An O atom (bonded to 2 In, 1 Ga and 1 Zn; 3.54 Å from the defect) at interstitial H (charge +1; as a hydroxyl; nearest metals Ga at 2.3 Å, Zn at 2.5 Å, In at 2.6 Å, Ga at 3.0 Å and In at 3.2 Å) in amorphous In-Ga-Zn oxide (In:Ga:Zn = 2:3:1) was studied in HSE06 on r2SCAN geometries (remark: such values missed their lab check; a learned potential made the glass), where its ¹⁷O QCC (C_Q) equals -2.37 MHz.
Within HSE06 on r2SCAN geometries, an O atom (bonded to 3 In at 2.10 to 2.23 Å) in amorphous In-Zn-O with In:Zn = 5:1 (melt-quench model no. 5, without defects) (remark: such values missed their lab check; a learned potential made the glass) is found to have a ¹⁷O QCC (C_Q) of 5.42 MHz.
An O atom (bonded to 2 Ga and 1 Zn at 1.84 to 1.93 Å) in amorphous In-Ga-Zn-O (In:Ga:Zn = 2:1:3) (melt-quench model no. 3, without defects) was studied in DFT-r2SCAN (remark: such values missed their lab check; a learned potential made the glass), where its ¹⁷O QCC (C_Q) equals 5.81 MHz and its quadrupole asymmetry parameter η equals 0.42.
An O atom (bonded to 3 In and 1 Ga; 3.88 Å from the defect) at interstitial H (charge +1; as a hydroxyl; nearest metals Zn at 2.3 Å, In at 2.4 Å, In at 2.6 Å, In at 2.7 Å and In at 3.5 Å) in amorphous In-Ga-Zn-O (In:Ga:Zn = 3:2:1) was studied in LAK on r2SCAN geometries (remark: such values missed their lab check; a learned potential made the glass), where its ¹⁷O QCC (C_Q) equals 3.24 MHz.
An O atom (bonded to 3 In at 2.04 to 2.12 Å) in amorphous In-Ga-Zn-O (In:Ga:Zn = 10:1:1) (melt-quench model no. 5, without defects) was studied in HSE06 on r2SCAN geometries (remark: such values missed their lab check; a learned potential made the glass; the sign means little, as η is near 1), where its ¹⁷O QCC (C_Q) equals 3.61 MHz.
Within LAK on r2SCAN geometries, an O atom (bonded to 3 In and 1 Ga; 3.55 Å from the defect) at interstitial H (charge -1; as a hydroxyl; nearest metals In at 2.1 Å, In at 2.4 Å, In at 2.4 Å, In at 2.7 Å and In at 2.8 Å) in amorphous In-Ga-O with In:Ga = 2:1 (remark: such values missed their lab check; a learned potential made the glass; the structure isn't a minimum in HSE06; it may ionize in a larger cell; metals trap two of the electrons, and in HSE06 such forms are almost never as stable as charge +1) is found to have a ¹⁷O QCC (C_Q) of 1.41 MHz.
An O atom (bonded to 1 In and 2 Ga at 1.85 to 2.21 Å) in amorphous In-Ga-Zn-O (In:Ga:Zn = 3:1:1) (melt-quench model no. 6, without defects) was studied in DFT-r2SCAN (remark: such values missed their lab check; a learned potential made the glass), where its ¹⁷O QCC (C_Q) equals 3.38 MHz and its quadrupole asymmetry parameter η equals 0.42.
Within HSE06 on r2SCAN geometries, an O atom (bonded to 2 Ga and 2 Zn at 1.99 to 2.13 Å) in amorphous Ga-Zn-O with Ga:Zn = 2:1 (melt-quench model no. 4, without defects) (remark: such values missed their lab check; a learned potential made the glass) is found to have a ¹⁷O QCC (C_Q) of 2.36 MHz.
An O atom (bonded to 3 In; 3.48 Å from the defect) at interstitial H (charge -1; as a hydroxyl; nearest metals In at 2.5 Å, In at 2.6 Å, In at 2.8 Å, In at 2.8 Å and In at 3.0 Å) in glassy In₂O₃ was studied in DFT-r2SCAN (remark: such values missed their lab check; a learned potential made the glass; it may ionize in a larger cell; metals trap two of the electrons, and in HSE06 such forms are almost never as stable as charge +1; includes a lasting rearrangement of the glass), where its ¹⁷O QCC (C_Q) equals 1.76 MHz and its quadrupole asymmetry parameter η equals 0.64.
An O atom (bonded to 1 In and 2 Ga; 3.49 Å from the defect) at an O vacancy holding one H (charge -1; as H on metal; the missing O was bonded to 1 In, 1 Ga and 1 Zn; nearest metals Ga at 1.5 Å, In at 1.9 Å, Zn at 2.4 Å, Ga at 3.4 Å and Ga at 3.6 Å) in amorphous In-Ga-Zn-O (In:Ga:Zn = 2:1:1) was studied in LAK on r2SCAN geometries (remark: such values missed their lab check; a learned potential made the glass; it may ionize in a larger cell; metals trap two of the electrons, and in HSE06 such forms are almost never as stable as charge +1), where its ¹⁷O QCC (C_Q) equals 4.75 MHz.
An O atom (bonded to 1 Ga and 2 Zn; 2.30 Å from the defect) at interstitial H (charge -1; as H on metal; nearest metals Zn at 1.6 Å, Zn at 1.7 Å, Zn at 3.1 Å, Zn at 3.5 Å and Ga at 3.5 Å) in amorphous Ga-Zn-O with Ga:Zn = 1:5 was studied in HSE06 on r2SCAN geometries (remark: such values missed their lab check; a learned potential made the glass; usually not the lowest form at this charge; includes a lasting rearrangement of the glass), where its ¹⁷O QCC (C_Q) equals 3.98 MHz.
An O atom (bonded to 2 In and 2 Ga at 1.83 to 2.27 Å) in amorphous In-Ga-O with In:Ga = 1:5 (melt-quench model no. 5, without defects) was studied in DFT-r2SCAN (remark: such values missed their lab check; a learned potential made the glass), where its ¹⁷O QCC (C_Q) equals -2.89 MHz and its quadrupole asymmetry parameter η equals 0.21.
Within DFT-r2SCAN, an O atom (bonded to 4 Ga; to 3 Ga without the defect; 3.33 Å from the defect) at interstitial H (charge -1; as a hydroxyl; nearest metals Ga at 2.4 Å, Ga at 2.4 Å, Ga at 2.6 Å, Ga at 2.6 Å and Ga at 2.6 Å) in amorphous Ga2O3 (remark: such values missed their lab check; a learned potential made the glass; metals trap two of the electrons; includes a lasting rearrangement of the glass; the sign means little, as η is near 1) is found to have a ¹⁷O QCC (C_Q) of -2.16 MHz and a quadrupole asymmetry parameter η of 0.92.
An O atom (bonded to 3 Ga at 1.86 to 1.91 Å) in amorphous In-Ga-O with In:Ga = 1:1 (melt-quench model no. 5, without defects) was studied in DFT-r2SCAN (remark: such values missed their lab check; a learned potential made the glass), where its ¹⁷O QCC (C_Q) equals 6.09 MHz and its quadrupole asymmetry parameter η equals 0.18.
An O atom (bonded to 4 Zn; 2.85 Å from the defect) at an O vacancy holding one H (charge -1; as H on metal; the missing O was bonded to 1 In and 3 Zn; nearest metals Zn at 1.5 Å, Zn at 1.9 Å, In at 2.2 Å, Zn at 2.7 Å and Zn at 2.9 Å) in amorphous In-Zn-O with In:Zn = 1:3 was studied in HSE06 on r2SCAN geometries (remark: such values missed their lab check; a learned potential made the glass; it may ionize in a larger cell; metals trap two of the electrons, and in HSE06 such forms are almost never as stable as charge +1), where its ¹⁷O QCC (C_Q) equals -1.86 MHz.
Within DFT-r2SCAN, an O atom (bonded to 2 Ga and 1 Zn; 2.76 Å from the defect) at an O vacancy with one H 2.0 Å away (charge -1; as H on metal; the missing O was bonded to 3 Ga; the metals nearest to the vacant site are Ga at 1.2 Å, Ga at 1.5 Å, Ga at 2.9 Å, Ga at 3.3 Å and Ga at 3.5 Å) in amorphous Ga-Zn oxide (Ga:Zn = 5:1) (remark: such values missed their lab check; a learned potential made the glass; metals trap two of the electrons; includes a lasting rearrangement of the glass) is found to have a ¹⁷O QCC (C_Q) of -5.61 MHz and a quadrupole asymmetry parameter η of 0.53.
An O atom (bonded to 1 In, 1 Ga and 1 Zn; 3.31 Å from the defect) at interstitial H (charge +1; as a hydroxyl; nearest metals Ga at 2.5 Å, Ga at 2.5 Å, Zn at 2.6 Å, In at 2.7 Å and In at 2.7 Å) in amorphous In-Ga-Zn-O (In:Ga:Zn = 2:1:2) was studied in HSE06 on r2SCAN geometries (remark: such values missed their lab check; a learned potential made the glass; includes a lasting rearrangement of the glass), where its ¹⁷O QCC (C_Q) equals 5.39 MHz.
An O atom (bonded to 1 In, 1 Ga and 1 Zn; 2.98 Å from the defect) at interstitial H (charge -1; as H on metal; nearest metals Ga at 1.6 Å, In at 2.2 Å, Zn at 2.6 Å, Zn at 2.7 Å and Ga at 3.6 Å) in amorphous In-Ga-Zn oxide (In:Ga:Zn = 1:1:2) was studied in LAK on r2SCAN geometries (remark: such values missed their lab check; a learned potential made the glass; usually not the lowest form at this charge; includes a lasting rearrangement of the glass), where its ¹⁷O QCC (C_Q) equals 5.38 MHz.
Within HSE06 on r2SCAN geometries, an O atom (bonded to 1 In, 2 Ga and 1 Zn at 1.92 to 2.18 Å) in amorphous In-Ga-Zn-O (In:Ga:Zn = 1:2:1) (melt-quench model no. 8, without defects) (remark: such values missed their lab check; a learned potential made the glass) is found to have a ¹⁷O QCC (C_Q) of -1.28 MHz.
An O atom (bonded to 1 In and 2 Ga at 1.82 to 2.14 Å) in amorphous In-Ga-O with In:Ga = 1:2 (melt-quench model no. 4, without defects) was studied in HSE06 on r2SCAN geometries (remark: such values missed their lab check; a learned potential made the glass), where its ¹⁷O QCC (C_Q) equals 5.97 MHz.
Within DFT-r2SCAN, an O atom (bonded to 3 In and 1 Zn at 1.88 to 2.24 Å) in amorphous In-Ga-Zn-O (In:Ga:Zn = 4:1:1) (melt-quench model no. 7, without defects) (remark: such values missed their lab check; a learned potential made the glass) is found to have a ¹⁷O QCC (C_Q) of -1.12 MHz and a quadrupole asymmetry parameter η of 0.44.
Within DFT-r2SCAN, an O atom (bonded to 1 Ga and 2 Zn at 1.81 to 1.93 Å) in amorphous In-Ga-Zn-O (In:Ga:Zn = 1:1:4) (melt-quench model no. 6, without defects) (remark: such values missed their lab check; a learned potential made the glass) is found to have a ¹⁷O QCC (C_Q) of 5.30 MHz and a quadrupole asymmetry parameter η of 0.58.
An O atom (bonded to 4 Zn; 3.96 Å from the defect) at an O vacancy (charge +2; the missing O was bonded to 3 Zn; nearest metals Zn at 2.1 Å, Zn at 2.2 Å, Zn at 2.8 Å, Zn at 2.8 Å and Zn at 3.2 Å) in amorphous In-Zn-O with In:Zn = 1:2 was studied in DFT-r2SCAN (remark: such values missed their lab check; a learned potential made the glass), where its ¹⁷O QCC (C_Q) equals 1.63 MHz and its quadrupole asymmetry parameter η equals 0.61.
An O atom (bonded to 4 Zn; 3.48 Å from the defect) at interstitial H (charge +1; as a hydroxyl; nearest metals Zn at 2.3 Å, Zn at 2.4 Å, Zn at 2.6 Å, Zn at 2.7 Å and Zn at 2.8 Å) in amorphous In-Zn-O with In:Zn = 1:5 was studied in DFT-r2SCAN (remark: such values missed their lab check; a learned potential made the glass; includes a lasting rearrangement of the glass), where its ¹⁷O QCC (C_Q) equals -1.13 MHz and its quadrupole asymmetry parameter η equals 0.57.
An O atom (bonded to 2 In, 1 Ga and 1 Zn; 2.28 Å from the defect) at interstitial H (charge -1; as a hydroxyl; nearest metals Zn at 2.5 Å, Zn at 2.8 Å, In at 2.8 Å, In at 2.8 Å and Zn at 2.8 Å) in amorphous In-Ga-Zn-O (In:Ga:Zn = 5:1:3) was studied in DFT-r2SCAN (remark: such values missed their lab check; a learned potential made the glass; it may ionize in a larger cell; metals trap two of the electrons, and in HSE06 such forms are almost never as stable as charge +1; includes a lasting rearrangement of the glass), where its ¹⁷O QCC (C_Q) equals -1.60 MHz and its quadrupole asymmetry parameter η equals 0.52.
An O atom (bonded to 4 Zn; 3.51 Å from the defect) at an O vacancy with one H 2.0 Å away (charge -1; as H on metal; the missing O was bonded to 1 In and 3 Zn; the metals nearest to the vacant site are In at 1.6 Å, Zn at 1.9 Å, Zn at 2.1 Å, Zn at 2.6 Å and Zn at 3.3 Å) in amorphous In-Zn-O with In:Zn = 1:1 was studied in DFT-r2SCAN (remark: such values missed their lab check; a learned potential made the glass; it may ionize in a larger cell; metals trap two of the electrons, and in HSE06 such forms are almost never as stable as charge +1), where its ¹⁷O QCC (C_Q) equals 2.47 MHz and its quadrupole asymmetry parameter η equals 0.73.
Within HSE06 on r2SCAN geometries, an O atom (bonded to 1 In and 2 Ga; to 2 In and 2 Ga without the defect; 2.46 Å from the defect) at an O vacancy (charge 0; the missing O was bonded to 1 In, 2 Ga and 1 Zn; nearest metals Ga at 1.5 Å, Zn at 1.8 Å, In at 2.3 Å, Ga at 2.8 Å and Zn at 3.1 Å) in amorphous In-Ga-Zn-O (In:Ga:Zn = 1:4:1) (remark: such values missed their lab check; a learned potential made the glass) is found to have a ¹⁷O QCC (C_Q) of 4.63 MHz.
An O atom (bonded to 3 In at 2.11 to 2.24 Å) in amorphous In-Zn-O with In:Zn = 2:1 (melt-quench model no. 4, without defects) was studied in HSE06 on r2SCAN geometries (remark: such values missed their lab check; a learned potential made the glass), where its ¹⁷O QCC (C_Q) equals -4.00 MHz.
An O atom (bonded to 1 In and 2 Ga; 3.98 Å from the defect) at interstitial H (charge +1; as a hydroxyl; nearest metals Ga at 2.4 Å, In at 2.6 Å, Zn at 2.7 Å, Ga at 2.9 Å and Zn at 3.4 Å) in low-density non-crystalline InGaZnO₄ (mass density 5.24 g/cm³) was studied in HSE06 on r2SCAN geometries (remark: such values missed their lab check; a learned potential made the glass), where its ¹⁷O QCC (C_Q) equals 4.26 MHz.
Within DFT-r2SCAN, an O atom (bonded to 3 In and 1 Zn; 3.58 Å from the defect) at an O vacancy (charge 0; the missing O was bonded to 3 In and 1 Ga; nearest metals In at 1.5 Å, Ga at 1.8 Å, In at 2.3 Å, In at 2.4 Å and Zn at 3.0 Å) in amorphous In-Ga-Zn-O (In:Ga:Zn = 3:1:2) (remark: such values missed their lab check; a learned potential made the glass; it may ionize in a larger cell) is found to have a ¹⁷O QCC (C_Q) of -3.54 MHz and a quadrupole asymmetry parameter η of 0.17.
Within HSE06 on r2SCAN geometries, an O atom (bonded to 2 Ga and 1 Zn at 1.85 to 1.99 Å) in amorphous Ga-Zn oxide (Ga:Zn = 1:1) (defect-free, quenched sample 5) (remark: such values missed their lab check; a learned potential made the glass) is found to have a ¹⁷O QCC (C_Q) of 5.23 MHz.
An O atom (bonded to 1 Ga and 2 Zn; 2.66 Å from the defect) at an O vacancy holding one H (charge +1; as H on metal; the missing O was bonded to 2 Ga and 1 Zn; nearest metals Ga at 2.1 Å, Zn at 2.3 Å, Ga at 2.4 Å, Ga at 3.0 Å and Zn at 3.2 Å) in amorphous Ga-Zn oxide (Ga:Zn = 1:2) was studied in HSE06 on r2SCAN geometries (remark: such values missed their lab check; a learned potential made the glass; includes a lasting rearrangement of the glass), where its ¹⁷O QCC (C_Q) equals 5.26 MHz.